LaAs3O9 (space group C2221)
functional: r2SCAN shifted to the HSE06 gap
refractive index n_a at 589 nm: 1.76
RI at 589 nm (along b): 1.76
refractive index n in the crystallographic c direction at λ = 589 nm: 1.71

PaTh9O20 (space group P-1)
functional: r2SCAN shifted to the HSE06 gap
index of refraction at 36° to the a-axis for a wavelength of 589 nm: 2.10
refractive index n for 589 nm light polarised at 50° to the c axis: 2.10
refractive index n for 589 nm light polarised at 48° to the c axis: 2.15

NH4Y(SO4)2·H2O (space group P21/c)
functional: r2SCAN shifted to the HSE06 gap
RI at 589 nm (along b): 1.60
index of refraction at 53° to the a-axis for a wavelength of 589 nm: 1.62
refractive index n for 589 nm light polarised at 23° to the c axis: 1.62

LaMoO4 (space group C2/c)
functional: r2SCAN+U shifted to the HSE06 gap
index of refraction at 39° to the a-axis for a wavelength of 589 nm: 2.34
index of refraction at 21° to the b-axis for a wavelength of 589 nm: 2.37
refractive index n for 589 nm light polarised at 10° to the c axis: 2.42

Sn2SrSe3 (space group Pmc21)
functional: r2SCAN+rVV10 shifted to the HSE06 gap
refractive index n_a at 589 nm: 4.01
RI at 589 nm (along b): 4.61
refractive index n in the crystallographic c direction at λ = 589 nm: 4.13

PbCs2Br3Cl (space group Immm)
functional: r2SCAN shifted to the HSE06 gap with spin–orbit coupling
refractive index n_a at 589 nm: 2.11
RI at 589 nm (along b): 2.43
refractive index n in the crystallographic c direction at λ = 589 nm: 1.97

ErPS (space group Pnma)
functional: r2SCAN shifted to the HSE06 gap
refractive index n_a at 589 nm: 3.92
RI at 589 nm (along b): 4.06
refractive index n in the crystallographic c direction at λ = 589 nm: 3.20

ordered Cs1.5Rb0.5MgPb (space group Pm)
functional: r2SCAN shifted to the HSE06 gap with spin–orbit coupling
index of refraction at 52° to the a-axis for a wavelength of 589 nm: 2.73
RI at 589 nm (along b): 2.94
refractive index n for 589 nm light polarised at 36° to the c axis: 2.34

AgLa3SiS7 (space group P63)
functional: r2SCAN shifted to the HSE06 gap
index of refraction at 589 nm for light polarized perpendicular to the c-axis: 2.68
refractive index n in the crystallographic c direction at λ = 589 nm: 2.64

C8H4N2S2 (space group P21/c)
functional: r2SCAN+rVV10 shifted to the HSE06 gap
index of refraction at 29° to the a-axis for a wavelength of 589 nm: 1.66
refractive index n for 589 nm light polarised at 59° to the c axis: 2.30
RI at 589 nm (along b): 2.38

CaLaCuS3 (space group Pnma)
functional: r2SCAN shifted to the HSE06 gap
refractive index n_a at 589 nm: 2.83
RI at 589 nm (along b): 2.80
refractive index n in the crystallographic c direction at λ = 589 nm: 2.93

MnCdAg2Br6 (space group R3)
functional: r2SCAN+U+rVV10 shifted to the HSE06 gap
index of refraction at 589 nm for light polarized perpendicular to the c-axis: 2.15
refractive index n in the crystallographic c direction at λ = 589 nm: 2.13